{"compound": "SrCa3Y2Hf8Cu3Te6", "space_group": "Cmmm", "method": "r²SCAN", "magnetic moment [Bohr magnetons per atom]": 0.00}
{"compound": "barium scandium oxide (Ba3Sc4O9)", "space_group": "R-3m", "method": "r2SCAN+rVV10", "enthalpy of formation [eV/atom]": -3.59}
{"compound": "3C-carborundum", "method": "r2SCAN+rVV10", "enthalpy of formation [eV/atom]": -0.32, "experiment": "formation enthalpy -65.3 kJ/mol (cubic, beta, 298.15 K)"}
{"compound": "SrLa3Al2Ir2O12", "space_group": "P1", "method": "r²SCAN", "cell volume per atom [A^3/atom]": 11.7}
{"compound": "GeSi2O6", "space_group": "Pnma", "method": "r2SCAN+rVV10", "m*_DOS,e [m_0]": 0.45, "density of states effective mass of holes m_dh [m_0]": 2.98, "minimum CB to CB+1 separation ΔE_min around the CBM [eV]": 0.05, "m*_e along the lightest axis [m_0]": 0.37, "maximum directional electron effective mass [m_0]": 0.51, "absolute CBM offset between spin channels [eV]": 0.00}
{"compound": "NaSc4As2Te3", "space_group": "P6_3/mmc", "method": "r²SCAN", "magnetic moment [Bohr magnetons per atom]": 0.00}
{"compound": "intermetallic Co18Ni14IrCu11", "space_group": "R3m", "method": "r²SCAN", "cell volume per atom [A^3/atom]": 10.9}
{"compound": "strontium hafnium zirconium oxide (Sr2HfZrO6)", "space_group": "P2_1/c", "method": "HSE06", "calculated energy band gap [eV]": 5.57}
{"compound": "LiY2SbO6", "space_group": "P2_1/c", "method": "r²SCAN", "K_0 [GPa]": 111}
{"compound": "GaSi3Se", "space_group": "R3m", "method": "the study of doping limits (r2SCAN+rVV10, against HSE06's band edges)", "p-type doping limit relative to the valence band maximum [eV]": -0.65, "E_C − E_F at the n-type doping limit [eV]": -0.27}
{"compound": "brookite titanium(IV) oxide", "space_group": "Pbca", "method": "G0W0@r2SCAN, before the exciton", "calculated fundamental gap from G0W0 without electron–hole interaction [eV]": 3.92}
{"compound": "intermetallic PdInSn", "space_group": "Cmce", "system": "(2 1 0) surface plane", "method": "r²SCAN", "work function [eV]": 4.40}
{"compound": "GaC2H6TeCl", "space_group": "P1", "method": "r2SCAN+rVV10", "enthalpy of formation [eV/atom]": -0.38}
{"compound": "CrSi2N4", "space_group": "P63/mmc", "method": "r2SCAN+rVV10", "maximum magnetic moment on an individual atom [μ_B]": 1.03, "saturation magnetisation μ_0M_s [T]": 0.00, "magnetic energy difference ΔE = E_other − E_FM (lowest-energy other order) [meV per magnetic atom]": -55.5}
{"compound": "intermetallic TaW2Mo", "space_group": "Fm-3m", "method": "r²SCAN", "crystallographic density D_x [g/cm^3]": 16.47, "energy relative to the most stable decomposition products [meV per atom]": 53, "energy of cohesion [eV/atom]": 7.45, "density of states at the Fermi energy [per eV per atom]": 0.42}
{"compound": "alpha-Al2O3", "space_group": "R-3c", "method": "r²SCAN", "calculated minimum direct band gap [eV]": 7.19, "experiment": "band gap 8.8 eV (α, direct)"}